Calculated properties

1. polar o-phase (Pca21) Hf0.5Zr0.5O2 (100) film with 6 layers of metal ions and vacuum on both sides, polar axis c, Hf and Zr in alternating planes, 1×2 cell, bare, doped with 2 Dy for Hf and 1 O vacancy per 51 Å² cell, dopants in the second cation layer at the face with the lower vacuum level before doping: r2SCAN on r2SCAN+rVV10 geometries (remark: the same calculation in r2SCAN+rVV10 missed its lab check; the doped film is only metastable; the doped film is only metastable with the dopants in the middle; includes a rearrangement of a face with the dopants in the middle) segregation energy of Dy from the film's middle, negative if favorable -0.040 eV per Dy